Computed values

Q: What does r²SCAN+rVV10 give for C16H16F3NO4 (P-1)?
A: The mean electron effective mass is 9.20 m_e.